Computed values

O1 Se3 Te1 in No. 1, +4.5% uniaxial strain along [010], other dimensions held by B3PW91 -> calculated smallest direct gap 2.293 eV
Pt1 Si4 in No. 68, at 2.5 GPa by r2SCAN meta-GGA -> lattice constant a 5.508 Å, lattice constant b 9.876 Å, lattice constant c 5.529 Å, density 6.790 g/cm³, mean distance to the nearest neighbour 2.429 Å, shortest distance from Pt to its first shell of neighbours 2.471 Å
C6H7NTe3 in P21/m by DFT-LDA -> calculated band gap 0.27 eV
La1 O1 P1 Zn1 in No. 166 by r2SCAN meta-GGA -> formation energy -2.12 eV per atom
Ag2 Cd1 Pb1 S1 Se3 in No. 38 by MACE-MPA-0 (machine-learned potential) (remark: without LO-TO splitting) -> highest zone-center phonon 265 cm⁻¹
Ga2 In2 P5 Y1 in No. 71 by r2SCAN meta-GGA -> formation energy -0.32 eV per atom
O9 Pb3 Sn1 Ti1 Zr1 in No. 8, -1.5% biaxial strain in the (010) plane, other dimensions held by mBJ (remark: doubtful) -> electron effective mass 2.07 electron masses
Cl5 Ge2 H6 Se1 Ta1 in No. 36 by r²SCAN+D3(BJ) -> formation energy -0.65 eV per atom